Calculated properties

We ran r2SCAN+rVV10 on a dilute solid solution of tin in MoTe₂ in #11 (remark: it replaces Te; with a chemical potential of -0.29 eV for the replaced atom) and found that its solution energy relative to the elemental solute is 0.54 eV.